wurtzite GaN [P63mc], vacancy of Ga next to a vacancy of N, charge +2, spin 1, about Cs symmetry, nucleus: N with 3 Ga at 1.92 to 1.93 Å, with the most spin, mean of 2 alike
functional: r²SCAN on HSE06 geometries
CQ(¹⁴N): 3.65 MHz
Voronoi spin population of the atom: 0.772 electrons

2H-AlN, N interstitial (N_i), charge +2, spin 1/2, about C1 symmetry, nucleus: N with 1 N at 1.19 Å and 1 Al at 1.93 Å, part of the defect and with the most spin
functional: r²SCAN on HSE06 geometries
CQ(¹⁴N): 4.11 MHz
Voronoi spin population of the atom: 0.563 electrons